Simulation summary

PBEsol run on lone copper adatom at a B step on Cu(111) whose edge has aluminum in every second site (remark: the same calculation in r2SCAN+rVV10 missed its lab check on metal adatoms; the added element's arrangement is assumed) finished: adsorption energy at the step's foot, from the free atom (negative if bound) = -3.793 eV